- triclinic AuCoF6 in P-1, no. 2, two-dimensional (2D) nanosheet, number of layers: 2: rMS-RPBEl calculated electronic band gap 1.1 eV
- monoclinic Cd2Si2AsP3 in C2, no. 5: DFT (r2SCAN) density ρ 4.258 g cm⁻³, mean NN distance 2.345 Å, a-axis lattice constant 12.01 Å, lattice constant b 5.730 Å, length of lattice vector c 5.770 Å, ∠(a, c) of the conventional cell 118.2 deg
- YbMn2Ge2 in I4/mmm, (100) surface, 7.8 Å film: DFT (PBEsol) electron work function 4.1 eV
- monoclinic Hg2WO4 in C2/c, no. 15, neutral O vacancy (3-fold site), 28-atom host supercell: DD-RSH-CAM calculated widest gap in the density of states around EF 2.739 eV, calculated energy separation between the highest filled and lowest empty states 2.739 eV
- monoclinic CsRb3Cu2As2 in Pm, no. 6, neutral Rb vacancy (next to 4 As, 2 Cs, 4 Cu and 5 Rb), 32-atom host supercell: DFT (PBEsol) (remark: doubtful: the moment doesn't fit the electron count, so bands are partly filled on this k-mesh) total magnetic moment per cell 0.884 μB, max. atomic spin moment ms 0.048 μB
- orthorhombic RbK2I3 in Immm, no. 71: DFT (PBEsol) electron band mass 0.32 mₑ
- triclinic ReSTe in P-1, no. 2, two-dimensional (2D) nanosheet, number of layers: 2: TASK E_vac − E_CBM 3.9 eV
- trigonal Pb2CdS3 in P-3m1, no. 164, substitutional Te on the S site (next to 3 Cd and 3 Pb), site fraction 1/27: DFT (r2SCAN) a-axis lattice constant 4.118 Å, length of lattice vector c 10.11 Å, mean distance between the dopant and its 6 nearest neighbours 3.049 Å, change in average atomic volume 1.419 %
- TiNb2Al2 in P4/mbm, Mn substituting for Ti, 1 in 6: HISS mean density of states in a window of roughly ±0.4 eV centred on EF 0.420 states/eV per atom, spin polarization near the Fermi level 8.51 %, max. atomic spin moment ms 4.445 μB
- MgScHf, thin (100)-oriented layer, approx. thickness 8 Å, In instead of the outermost Mg: mBEEF mean density of states in a window of roughly ±0.2 eV centred on EF 1.096 states/eV per atom
- argutite (GeO2), substitutional Ru on the Ge site, site fraction 1/8: DFT (PBEsol) substitution energy E_sub 2.5 eV
- hexagonal Ti3Ir2NiAl3 in P-62m, no. 189, neutral Al antisite on the Ti site, 27-atom supercell, elemental reference states: DFT-LDA (remark: doubtful: it includes the strain energy of another functional's geometry) E_f 0.5 eV